First-principles data

Compound	Space group	System	Method	Remark	Substitutional energy [eV]
211 MAX phase Nb2AlC	-	Re_Al defect, 1 of 8 replaced	DFT (r2SCAN)	doubtful	2.05
L10 titanium aluminide	-	Co_Al defect, 1 of 16 replaced	hybrid DFT (HSE06)	doubtful: the cells may be in different spin or electronic states, so their differences needn't come from the stated change	-0.30
LiMn3S4F2	P-3m1, no. 164	Ge_Mn defect (next to 3 F and 3 S), 1 of 9 replaced	DFT (LDA)	doubtful: it includes the strain energy of another functional's geometry	-0.10
La2Pt4CuSi3	C222, no. 21	As_Si defect (5-fold site), 1 of 9 replaced	rev-vdW-DF2	doubtful: it includes the strain energy of another functional's geometry	0.47
Ca3AsP2	P-62m, no. 189	Ga_As defect, 1 of 6 replaced	DFT (LDA)	doubtful: it includes the strain energy of another functional's geometry	2.03
Ca2Cu4ZnGe3	P-4m2	Al substituting for Zn, 1 in 4	r2SCAN+D3(BJ)	-	-0.34
hexagonal magnesium boron nitride	-	As_Mg defect (4-fold site), 1 of 18 replaced	DFT (r2SCAN)	-	5.29
TiSn3S7Se	R3m, no. 160	I_S defect (site 3 of 3), 1 of 14 replaced	PET-OMAD-S (machine-learned potential)	-	-0.17
CaTi2O4	Cmcm, no. 63	P_O defect (next to 2 Ca and 3 Ti), 1 of 24 replaced	r2SCAN+rVV10	-	6.89
ordered Cd0.5Zn0.5S0.75Te0.25	R3m, no. 160	I_Te defect, 1 of 4 replaced	DFT-PBEsol	-	0.26
monocalcium aluminate	P21/m, no. 11	Hg_Al defect (site 2 of 2), 1 of 16 replaced	DFT (r2SCAN)	doubtful: two programs disagree under PBEsol	11.17
Ti3NbGe8	C222, no. 21	W_Ti defect (site 2 of 2), 1 of 6 replaced	DFT (r2SCAN)	-	1.96